With HISS, we obtain for the (311) surface plane of cubic calcium fluoride (6.5 Å film) a computed energy gap of 9.11 eV. As measured, bulk CaF2 (Fm-3m) has a band gap of 12.1 eV (bulk).
Calculations on InYI6 in C2, no. 5 with PET-OMAD-S+D3(BJ) (machine-learned potential) yield a min. optical phonon freq. at Γ (imag. as negative) of 39.00 cm⁻¹.